Simulation summary

When NiAu2GeO4 in P2/m (at 300 K) is calculated with r2SCAN+U, the median mean free path of heat-carrying phonons is 66 nm, the median vg (heat carriers) is 2.8 km s⁻¹ and the median τ of heat-carrying phonons is 27 ps.
We ran r2SCAN on anhydrous magnesium sulfate (MgSO4) in Cmcm, No. 63 (for T = 600 K) and found that its median mean free path of heat-carrying phonons is 7.2 nm, its median vg (heat carriers) is 3.6 km s⁻¹ and its median τ of heat-carrying phonons is 2.0 ps.
We ran r2SCAN+rVV10 on Sr3TaP3O in Pnma, No. 62 (for T = 600 K) and found that its median mean free path of heat-carrying phonons is 26 nm, its median vg (heat carriers) is 2.3 km s⁻¹ and its median τ of heat-carrying phonons is 9.5 ps.
We ran r2SCAN+rVV10 on ordered W0.5Mo0.5TeSe in P-6m2, No. 187 (for T = 600 K) and found that its median mean free path of heat-carrying phonons is 47 nm, its median vg (heat carriers) is 2.4 km s⁻¹ and its median τ of heat-carrying phonons is 18 ps.
When MnGaTaO6 in P42nm (at 300 K) is calculated with r2SCAN+U, the median mean free path of heat-carrying phonons is 62 nm, the median vg (heat carriers) is 3.5 km s⁻¹ and the median τ of heat-carrying phonons is 16 ps.
When the titanium manganese iridium germanide TiMnIrGe in F-43m, No. 216 (for T = 600 K) is calculated with r2SCAN, the median mean free path of heat-carrying phonons is 22 nm, the median vg (heat carriers) is 2.8 km s⁻¹ and the median τ of heat-carrying phonons is 7.2 ps.
When hexagonal cadmium(II) sulfide (for T = 300 K) is calculated with r2SCAN+rVV10, the median mean free path of heat-carrying phonons is 88 nm, the median vg (heat carriers) is 1.7 km s⁻¹ and the median τ of heat-carrying phonons is 41 ps.
We ran r2SCAN+U on corundum-type chromic oxide (for T = 600 K) and found that its median mean free path of heat-carrying phonons is 40 nm, its median vg (heat carriers) is 4.4 km s⁻¹ and its median τ of heat-carrying phonons is 8.5 ps.
We ran r2SCAN on tetragonal Nb5Ge3 (for T = 300 K) and found that its median mean free path of heat-carrying phonons is 49 nm, its median vg (heat carriers) is 3.1 km s⁻¹ and its median τ of heat-carrying phonons is 17 ps.
We ran r2SCAN on LiCu2SbS4 in I-42m, No. 121 (for T = 300 K) and found that its median mean free path of heat-carrying phonons is 120 nm, its median vg (heat carriers) is 2.4 km s⁻¹ and its median τ of heat-carrying phonons is 41 ps.
When the strontium zinc nickel oxide Sr3ZnNiO6 in R-3c, No. 167 (for T = 300 K) is calculated with r2SCAN+U, the median mean free path of heat-carrying phonons is 32 nm, the median vg (heat carriers) is 3.2 km s⁻¹ and the median τ of heat-carrying phonons is 8.6 ps.
We ran r2SCAN on MgAlO(PO4) in P21/c (at 300 K) and found that its median mean free path of heat-carrying phonons is 67 nm, its median vg (heat carriers) is 3.8 km s⁻¹ and its median τ of heat-carrying phonons is 14 ps.
When the silver nickel gold oxide AgNiAuO4 in Imma, No. 74 (for T = 300 K) is calculated with r2SCAN+U, the median mean free path of heat-carrying phonons is 17 nm, the median vg (heat carriers) is 1.9 km s⁻¹ and the median τ of heat-carrying phonons is 6.9 ps.
When the gallium chromium tungsten oxide GaCrWO6 in P4_2nm, No. 102 (for T = 600 K) is calculated with r2SCAN+U, the median mean free path of heat-carrying phonons is 29 nm, the median vg (heat carriers) is 3.7 km s⁻¹ and the median τ of heat-carrying phonons is 7.0 ps.
We ran r2SCAN on the nickel iron selenide NiFeSe4 in P2_1/c, No. 14 (for T = 600 K) and found that its median mean free path of heat-carrying phonons is 14 nm, its median vg (heat carriers) is 2.6 km s⁻¹ and its median τ of heat-carrying phonons is 5.6 ps.
We ran r2SCAN+U on the zinc nickel iron oxide ZnNiFe4O8 in R3m, No. 160 (for T = 300 K) and found that its median mean free path of heat-carrying phonons is 180 nm, its median vg (heat carriers) is 3.8 km s⁻¹ and its median τ of heat-carrying phonons is 42 ps.
When the europium hafnium sulfide EuHfS3 in Pnma, No. 62 (for T = 600 K) is calculated with r2SCAN, the median mean free path of heat-carrying phonons is 8.5 nm, the median vg (heat carriers) is 2.1 km s⁻¹ and the median τ of heat-carrying phonons is 4.8 ps.
When Co(VO)2(PO4)2 in P2_1/c, No. 14 (for T = 300 K) is calculated with r2SCAN+U, the median mean free path of heat-carrying phonons is 29 nm, the median vg (heat carriers) is 3.6 km s⁻¹ and the median τ of heat-carrying phonons is 6.5 ps.
We ran r2SCAN on gadolinium orthovanadate (GdVO4) in P4/nbm, No. 125 (for T = 300 K) and found that its median mean free path of heat-carrying phonons is 27 nm, its median vg (heat carriers) is 2.9 km s⁻¹ and its median τ of heat-carrying phonons is 7.1 ps.
We ran r2SCAN+rVV10 on the lanthanum magnesium sulfide La2MgS4 in Pnma, No. 62 (for T = 600 K) and found that its median mean free path of heat-carrying phonons is 20 nm, its median vg (heat carriers) is 2.0 km s⁻¹ and its median τ of heat-carrying phonons is 9.7 ps.
When CuSi2P3 in Imm2 (at 300 K) is calculated with r2SCAN, the median mean free path of heat-carrying phonons is 340 nm, the median vg (heat carriers) is 3.9 km s⁻¹ and the median τ of heat-carrying phonons is 73 ps.
When the titanium iron ruthenium germanide TiFeRuGe in F-43m, No. 216 (for T = 300 K) is calculated with r2SCAN, the median mean free path of heat-carrying phonons is 36 nm, the median vg (heat carriers) is 3.2 km s⁻¹ and the median τ of heat-carrying phonons is 12 ps.
When the bismuth palladium oxide Bi2PdO4 in P4/ncc, No. 130 (for T = 300 K) is calculated with r2SCAN, the median mean free path of heat-carrying phonons is 58 nm, the median vg (heat carriers) is 1.6 km s⁻¹ and the median τ of heat-carrying phonons is 30 ps.
We ran r2SCAN+rVV10 on K3GeSe3 in C2/m, No. 12 (for T = 300 K) and found that its median mean free path of heat-carrying phonons is 7.0 nm, its median vg (heat carriers) is 1.7 km s⁻¹ and its median τ of heat-carrying phonons is 3.7 ps.